{"formula": "Sc4FeCo3", "sg": "I4/mmm", "xc": "DFT-r2SCAN", "formation energy [eV per atom]": -0.18}
{"formula": "SrCuRuO5", "sg": "C2/c", "xc": "r2SCAN+U", "formation energy [eV per atom]": -1.54}
{"formula": "CaYIr", "sg": "F-43m", "xc": "DFT-r2SCAN", "formation energy [eV per atom]": -0.53}
{"formula": "Sc6Ge2AsSe3", "sg": "C2/m", "xc": "DFT-r2SCAN", "formation energy [eV per atom]": -1.55}
{"formula": "KSr3Cu4Cl12", "sg": "R32", "xc": "r2SCAN+U+rVV10", "formation energy [eV per atom]": -1.71}
{"formula": "Ti2Cu3Al", "sg": "P63/mmc", "xc": "DFT-r2SCAN", "formation energy [eV per atom]": -0.28}
{"formula": "Ca6PtAg5", "sg": "Cmmm", "xc": "DFT-r2SCAN", "formation energy [eV per atom]": -0.40}
{"formula": "MgNiTi(PO4)3", "sg": "R3c", "xc": "r2SCAN+U", "formation energy [eV per atom]": -2.50}
{"formula": "CeRhSn2", "sg": "Cmcm", "xc": "DFT-r2SCAN", "formation energy [eV per atom]": -0.79}
{"formula": "Ba5Au2Ga", "sg": "I4/mcm", "xc": "DFT-r2SCAN", "formation energy [eV per atom]": -0.52}
{"formula": "Fr2MnH5", "sg": "I4mm", "xc": "DFT-r2SCAN", "formation energy [eV per atom]": -0.17}
{"formula": "Na3TiF8", "sg": "Cmcm", "xc": "DFT-r2SCAN", "formation energy [eV per atom]": -3.07}
{"formula": "Zr2NiAsP", "sg": "P63/mmc", "xc": "DFT-r2SCAN", "formation energy [eV per atom]": -1.30}
{"formula": "La2CuIrO6", "sg": "C2/m", "xc": "DFT-r2SCAN", "formation energy [eV per atom]": -2.28}
{"formula": "Ba6IrAu2", "sg": "Pnnm", "xc": "DFT-r2SCAN", "formation energy [eV per atom]": -0.49}
{"formula": "YbPdGe", "sg": "Imm2", "xc": "DFT-r2SCAN", "formation energy [eV per atom]": -0.92}
{"formula": "CeOBr2", "sg": "P63/mmc", "xc": "r2SCAN+rVV10", "formation energy [eV per atom]": -2.53}
{"formula": "SrCu2Zn2", "sg": "C2/c", "xc": "DFT-r2SCAN", "formation energy [eV per atom]": -0.14}
{"formula": "AcPdIrO6", "sg": "P-31c", "xc": "DFT-r2SCAN", "formation energy [eV per atom]": -1.55}
{"formula": "C8H16CuN4O2", "sg": "P-1", "xc": "r2SCAN+rVV10", "formation energy [eV per atom]": -0.22}
{"formula": "C30H28F4N12O6", "sg": "P-1", "xc": "r2SCAN+rVV10", "formation energy [eV per atom]": -0.25}
{"formula": "ordered Ba0.5Sr2.5As2", "sg": "C2/m", "xc": "r2SCAN+rVV10", "formation energy [eV per atom]": -1.28}
{"formula": "SrGdCuTeS2", "sg": "Cmcm", "xc": "r2SCAN+rVV10", "formation energy [eV per atom]": -1.72}
{"formula": "Cr2RhPt", "sg": "Pmm2", "xc": "DFT-r2SCAN", "formation energy [eV per atom]": -0.28}